DFT (PBEsol) gives PdCoSi2(001) surface in #4 (4.6 Å slab) a density of states at the Fermi level of 0.370 states/eV per atom.
DFT (PBE) gives ordered Ta0.5Nb0.5N(11-20) surface in #187 (10.3 Å slab) a density of states at the Fermi level of 0.258 states/eV per atom.